With r²SCAN, we obtain for Ti5B6 (space group Cmmm, orthorhombic) a G-modulus of 217.8 GPa and a Young's modulus of 495 GPa.
Calculations on V4O9 (space group Pnma, orthorhombic) with r²SCAN+U yield a G-modulus of 46.5 GPa and a Young's modulus of 123 GPa.
Calculations on CsPO2F2 (space group Pnma) with r²SCAN yield a G-modulus of 7 GPa and a Young's modulus of 18 GPa.
With r²SCAN+U, we obtain for K4CoMo3O12 (space group P-1, triclinic) a G-modulus of 13 GPa and a Young's modulus of 35 GPa.
Calculations on FeNiSi (space group Pnma, orthorhombic) with r²SCAN yield a G-modulus of 68 GPa and a Young's modulus of 181 GPa.
Calculations on LiIr3 (space group P63/mmc, hexagonal) (spin-unpolarized) with r²SCAN yield a G-modulus of 73.8 GPa and a Young's modulus of 203 GPa.
With r²SCAN+U, we obtain for Ti2TaO6 (space group C2/m) a G-modulus of 137 GPa and a Young's modulus of 347 GPa.
Calculations on AgMg2AlSe4 (space group I-42m, tetragonal) with r²SCAN yield a G-modulus of 18 GPa and a Young's modulus of 48 GPa.
With r²SCAN, we obtain for Ti4VGe3 (space group P-31m, trigonal) a G-modulus of 86 GPa and a Young's modulus of 215 GPa.
With r²SCAN, we obtain for Sc4Mn4Si7 (space group I4/mmm, tetragonal) (spin-unpolarized) a G-modulus of 108 GPa and a Young's modulus of 265 GPa.
Calculations on Ti4CrC4 (space group I4/m) with r²SCAN yield a G-modulus of 163 GPa and a Young's modulus of 385 GPa.
Calculations on Pb8Te (space group R-3m, rhombohedral) with r²SCAN yield a G-modulus of 6 GPa and a Young's modulus of 17 GPa.